CaMgTi4O10 in Amm2, +1% uniaxial strain along [001]; HSE06; longest O bond length in the first coordination shell 2.145 Å